Computed values

According to r²SCAN+rVV10, the reaction HfCl4 → HfCl3* + Cl* at a full inhibitor layer of acetylacetone (enol) (bound by Hacac → C5H7O2* + ½ H2; 2.4 per nm²) on bare Pt(111) (1.67 nm² cell) has a reacting Hf···Cl separation at the transition state of 3.52 Å and a reacting Cl···Pt separation at the transition state of 2.41 Å.
According to RPBE, diffusion of the Al vacancy along the (101)[010] symmetric tilt grain boundary in θ-CuAl2 (remark: not checked against measurements; a lower structure of the clean boundary exists) has an E<sub>segr</sub> vs the same defect in bulk CuAl<sub>2</sub> (<0 = bound) of -0.50 eV.
According to DFT-r2SCAN, interstitial N in HfZrO4 (Pc) (an ordered alloy, in its lowest form at each charge) (remark: the supercell may bias an open shell's anisotropy; not checked against measurements) has a dE_f/dε for biaxial strain in the (001) plane, tension positive, q = 0 of -61 meV/% and a formation energy change per unit tensile strain under [100] uniaxial stress, defect charge 0 of -29 meV/%.
At the rev-vdW-DF2 level, As-substituted CoAl(110) (one Al replaced in the terminating Al/Co plane) shows a vertical position of As above the clean surface's outermost atoms of 0.09 Å, an As displacement from the ideal lattice site of 0.09 Å, an As–Co nearest-neighbour distance of 2.40 Å, an As–Al nearest-neighbour distance of 2.87 Å, an AIM atomic charge q_As of -0.35 e and a maximum atomic displacement d<sub>max</sub> in the host of 0.08 Å.
According to r²SCAN+rVV10, a surface O atom (bonded to H and Si, and to Ga of the adsorbate; donating an H bond to O; level with the adsorbate-free surface's top heavy atom) beside intact adsorbed GaEt3 on (2×1)-reconstructed Si(100) surface with one Si–OH and one Si–H per dimer, all Si–OH on the same side of the row (at a coverage of 0.85/nm²) has a d(O–H) of 0.97 Å, a d(O–Si) of 1.70 Å, a substrate–adsorbate bond distance d(O–Ga) of 2.16 Å and a H···O distance as donor D in D–H···O of 2.14 Å.
At the CCSD(T) with measured sublimation enthalpies and rev-vdW-DF2's formation energy of the solid level, the reaction NbBr5(g) + Si2Cl6(g) + 11/2 H2(g) → NbSi2(s) + 5 HBr(g) + 6 HCl(g) shows a reaction enthalpy ΔH at T = 298 K of 5.08 eV.
According to HSE06 (partly with r²SCAN force constants) + T-matrix and Boltzmann transport, Ru incorporated on the In sublattice in zincblende indium phosphide (F-43m, cubic) (+1 charge state, excluding phonon scattering by free carriers) (remark: the same calculation in r2SCAN missed its lab check on dopants that give free carriers; the defect's scattering is probably a little low; from a small supercell, whose images affect the defect strongly) has a κ<sub>ph</sub> (T = 300 K, n<sub>def</sub> = 1 × 10¹⁷ cm⁻³) of 71.6 W m⁻¹ K⁻¹, a κ<sub>L</sub> at room temperature with 1 × 10¹⁸ defects/cm³ of 70.7 W m⁻¹ K⁻¹, a lattice thermal conductivity (LTC) with 1 × 10^19 defects/cm^3 at room temperature of 63.5 W m⁻¹ K⁻¹, a phonon thermal conductivity at room temperature and a defect density of 1 × 10²⁰ cm⁻³ of 39.1 W m⁻¹ K⁻¹ and a k<sub>L</sub> (300 K, defect conc. 1e21 cm⁻³) of 18.1 W m⁻¹ K⁻¹.
According to DFT-r2SCAN, a Ca antisite on the Al site in Al<sub>2</sub>Ca (Fd-3m, cubic) has a relaxation volume in a 192-site supercell of 24.0 Å³, a minimum interatomic distance between the defect atom and Al of 2.95 Å and a Bader charge of the Ca defect atom of 1.06 e.
According to ωB97X-D3(BJ), gaseous Ga(SiMe3)Cl2⁺ (doublet, cation of: dichloro(trimethylsilyl)gallium) has a ZPVE of 3.098 eV.
At the rev-vdW-DF2 level, the surface step cyclo[CH(SiH)CHCHCHCH]* → (Cp)* + SiH* on the Si-terminated C54-TiSi<sub>2</sub>(111) surface (remark: not checked against measurements; the surface itself rearranges) shows a surface reaction energy ΔE, each adsorbate in its own cell of -0.13 eV.
At the DFT-HSE06 level, substitutional Co on the S site in freestanding 2H-WS<sub>2</sub> monolayer (remark: a hybrid suits the metal reservoir poorly; a lower bound, as the guest's own compounds aren't counted; not checked against measurements) shows a defect formation energy in the neutral charge state, W-rich limit, hcp Co reference of 2.28 eV and a defect formation energy in the neutral charge state, S-rich limit, hcp Co reference of 3.65 eV.
According to PBE0-D3(BJ)//ωB97X-D3(BJ), the reaction CF<sub>3</sub>OCH<sub>3</sub>(g) → CH<sub>3</sub>OCF<sub>2</sub>(g) + F(g) (parent molecule: methyl trifluoromethyl ether) (remark: not checked against measurements) has a bond dissociation energy D_0 of 5.30 eV.